Hf2Ti3Nb3C4 (P3m1), neutral Hf vacancy (VHf) (next to 6 Hf, 3 Nb and 3 Ti), 48-atom simulation cell by DFT (r2SCAN) → D(E) averaged from about 0.4 eV below to about 0.4 eV above EF 0.588 states/eV per atom